| Crystal | Space group | Case | Method | Remark | Result |
|---|---|---|---|---|---|
| product complex of the gas-phase ligand exchange ScCp3 + AlCl3 → ScCp2Cl + AlCpCl2 | - | spin-zero state | r2SCAN-D4//ωB97X-D3(BJ) | not checked against measurements | ΔH_298 with respect to the isolated reactants -167.3 kJ mol⁻¹ |
| reaction Cu(acac)2(g) + 3/2 [AlCl3]2(g) + 5/2 H2(g) → CuAl(s) + 2 Al(acac)Cl2(g) + 5 HCl(g) | - | acac: acetylacetonate | RPBE//rev-vdW-DF2 | this method missed its lab check, putting depositions too far uphill | ΔE_elec of reaction 0.69 eV; Gibbs reaction energy at 200 °C, all gases at 1 bar each -0.70 eV; Gibbs reaction energy at 300 °C, all gases at 1 bar each -0.98 eV; Gibbs reaction energy at 400 °C, all gases at 1 bar each -1.26 eV |
| O-deficient site (V_O) with added N close to the a-Hf0.5Zr0.5O2/a-SiO2 interface | - | z = 1.2 Å into amorphous Hf0.5Zr0.5O2, with z = 0 at interface 1 | TASK | one site in one model; a metastable level in HSE06; the same calculation in HSE06 missed its lab check | Fermi level above the amorphous Hf0.5Zr0.5O2 VBM at which charge states 0 and -1 have equal formation energy 1.29 eV |
| quartz (silicon(IV) oxide) | P3221, no. 154 | boron replacing silicon next to magnesium replacing silicon, charge -1, atom: O with 1 O at 1.57 Å, 1 Si at 1.82 Å and 1 Mg at 1.92 Å, part of the defect | r²SCAN | - | O Bader charge q (ground state) -0.81 e; change in O Bader charge relative to the perfect crystal 0.81 e |
| gas-phase protolysis Ir(acac)(cod) + HN(CH3)2 → Ir(N(CH3)2)(cod) + Hacac | - | Hacac: acetylacetone (enol), acac: acetylacetonate, cod: 1,5-cyclooctadiene | PW6B95-D3(BJ)//ωB97X-D3(BJ) | the same calculation in ωB97M-V missed its lab check on transition metals' reaction enthalpies | enthalpy of reaction at 298 K 159.8 kJ mol⁻¹ |
| HfO2 (hafnium(IV) oxide) | Pca21, no. 29 | fluorine replacing oxygen next to fluorine replacing oxygen, charge +1, spin 1/2, on the O site with 3 Hf at a mean 2.10 Å and the O site with 3 Hf at a mean 2.10 Å, about C1 symmetry, nucleus: Hf with 7 O at 2.06 to 2.23 Å, 3.33 Å from the atom with the most spin | PBEsol on HSE06 geometries | this charge is never the stable one; the electron may be partly the host's own | ∫(ρ↑ − ρ↓) dV over the atom's Voronoi cell 0.075 electrons |
| HfZrO4 (hafnium zirconate) | Pc, no. 7 | gallium replacing hafnium next to nitrogen replacing oxygen, polar orthorhombic phase, Hf and Zr in alternate (001) planes, charge -1, spin 1/2, on the O site with 2 Hf and 1 Zr at a mean 2.11 Å, about C1 symmetry, nucleus: O with 1 Hf at 2.00 Å, 1 Ga at 2.10 Å and 1 Zr at 2.11 Å, 2.7 Å from the atom with the most spin | PBEsol on HSE06 geometries | this charge is never the stable one | isotropic hyperfine parameter a for ¹⁷O -4.93 MHz; ¹⁷O anisotropic HFCC A_aniso (A∥ = A_iso + 2A_aniso) -5.29 MHz; ∫(ρ↑ − ρ↓) dV over the atom's Voronoi cell 0.031 electrons |
| 3C-carborundum | F-43m, no. 216 | lithium replacing silicon, charge state -1, 2 unpaired electrons, free-carrier scattering neglected | HSE06 (partly with r2SCAN force constants) + T-matrix and Boltzmann transport | the same calculation in r2SCAN missed its lab check on dopants that give free carriers; the defect's scattering is probably a little low; leaves out scattering by the defect's spin or reorientation; may not be converged in the phonon mesh; rough, as its electronic state depends on the k-points | k_L (300 K, defect conc. 1e17 cm⁻³) 540 W/m·K; phonon heat conductivity for 1 × 10¹⁸ defects per cubic centimetre at 300 K 528 W/m·K; phonon thermal conductivity at 300 K and a defect density of 1 × 10¹⁹ cm⁻³ 446 W/m·K; lattice thermal conductivity at 300 K for a defect concentration of 1 × 10²⁰ cm⁻³ 242 W/m·K; κ_L at 300 K with 1 × 10²¹ defects/cm³ 92.6 W/m·K |